DFT results

r2SCAN meta-GGA gives YAuZn [P-62m, #189] an yttrium 4d density of states at the Fermi energy per eV per yttrium atom of 1.06, a gold 5d density of states at the Fermi energy per eV per gold atom of 0.064 and a zinc 3d density of states at the Fermi energy per eV per zinc atom of 0.007.
r2SCAN+rVV10 predicts that CeAgSb2 [P4/nmm, #129] has a cerium 5d density of states at the Fermi energy per eV per cerium atom of 0.12, a cerium 4f density of states at the Fermi energy per eV per cerium atom of 1.75, a silver 4d density of states at the Fermi energy per eV per silver atom of 0.028, an antimony 5s density of states at the Fermi energy per eV per antimony atom of 0.017 and an antimony 5p density of states at the Fermi energy per eV per antimony atom of 0.19.
r2SCAN meta-GGA predicts that ScRuAl [I4mm, #107] has a scandium 3d density of states at the Fermi energy per eV per scandium atom of 0.068, a ruthenium 4d density of states at the Fermi energy per eV per ruthenium atom of 0.034 and an aluminum 3p density of states at the Fermi energy per eV per aluminum atom of 0.031.
r2SCAN meta-GGA gives Sc2Ir2O7 [Fd-3m, #227] a scandium 3d density of states at the Fermi energy per eV per scandium atom of 0.057, an iridium 5d density of states at the Fermi energy per eV per iridium atom of 0.86 and an oxygen 2p density of states at the Fermi energy per eV per oxygen atom of 0.098.